Calculations on AuC2CoSe2(010) surface [Pc] (11.3 Å slab) with DFT (PBE) yield a surface energy of -0.20 J/m2.
With PET-MAD-S 1.6 (machine-learned potential), we obtain for AlB2-type B2Y(11-20) surface [P6/mmm] (8.2 Å slab) a surface energy of 2.18 J/m2.
With DFT (PBEsol), we obtain for the (110) surface of tetragonal WSi2 [I4/mmm] (6.8 Å film) a surface energy of 2.54 J/m2.
With SevenNet-l3i5 (machine-learned potential), we obtain for the (0001) surface of alpha-quartz GeO2 [P3221] (5.7 Å film) a surface energy of 1.55 J/m2.